| Crystal | Symmetry | Method | Volume [Å³ per atom] |
|---|---|---|---|
| SnCdTe₂ | P6̄m2, hexagonal | rev-vdW-DF2 | 38.7 |